First-principles data

DFT-LDA predicts that WSeS [P-6m2] (-2.4% biaxial strain in the (0001) plane) has a m_e* of 0.47 mₑ.

DFT (PBEsol) predicts that Na3PAs2Br2 [Fmm2] has a lattice constant a of 8.206 Å, a b of 12.73 Å, a c-axis length of 8.706 Å, a ρ of 2.992 g/cc and an average distance from each atom to its closest neighbor of 2.631 Å.

DFT (PBE) gives AgLaTe2 [R-3m] a cell volume per atom of 31.7 A^3/atom.

TPSS gives HfTi3Si4 [Pmmm] a mean density of states in a window of roughly ±0.2 eV centred on E_F of 0.533 states/eV per atom.

WC predicts that NbAs [I41md] (remark: doubtful: it includes the strain energy of another functional's geometry) has a formation energy per atom of -0.73 eV atom⁻¹.

DFT (PBE) gives AuGaO2 [P3m1] an average electron speed at the Fermi level of 1.289 10⁵ m/s.

PBE+D3(BJ) predicts that In2PAs [R3m] (remark: doubtful: it includes the strain energy of another functional's geometry) has a formation energy per atom of -0.17 eV atom⁻¹.

AM05 predicts that TaAl12 [Im-3] has a mean density of states in a window of roughly ±0.4 eV centred on E_F of 0.459 states/eV per atom.

GFN1-xTB (tight binding) predicts that GaAl2P3 [P3m1] has a cell volume per atom of 21.8 A^3/atom.

SevenNet-0 (machine-learned potential) predicts that HfMoN2 [P4/mmm] has a cell volume per atom of 11.0 A^3/atom.

HSE06 hybrid DFT gives rock salt ScN [Fm-3m] (under biaxial strain of -2.25% in the (001) plane) a calculated E_g (direct) of 1.880 eV. When unstrained ScN (rock-salt, Fm-3m) is measured, the smallest direct gap is 2.1 eV.

SevenNet-l3i5 (machine-learned potential) predicts that MgCd2S3 [P3m1] has a formation energy per atom of -0.89 eV atom⁻¹.

PBE+D3(BJ) predicts that MgSnO2 [P4mm] has a m_e* of 0.51 mₑ.

r2SCAN meta-GGA predicts that Mg3ZnO4 [P4/mmm] has a cell volume per atom of 9.4 A^3/atom.

DFT-LDA predicts that VZn2Al [P4/mmm] (-3% equibiaxial strain in (100), other strain components zero) has a mean density of states in a window of roughly ±0.2 eV centred on E_F of 0.296 states/eV per atom, an average electron speed at the Fermi level of 4.787 10⁵ m/s, a strain-induced change in total energy of 27.57 meV/atom and an avg. in-plane stress (+ = tension) of -12.19 GPa.

DFT (PBE) predicts that corderoite (Hg3S2Cl2) (remark: without LO-TO splitting) has a highest Γ-point phonon frequency of 299 cm-1.